DFT results

orthorhombic germanium disulfide [Cmc21, no. 36], bands: hse06, direction: fastest, kelvin: 300, field: 100, length: 50 | ensemble Monte Carlo (on r2SCAN's valleys corrected by HSE06) (remark: with couplings borrowed from higher states) | electron mobility parallel to the electric field (Monte Carlo): 250 cm²/(V s)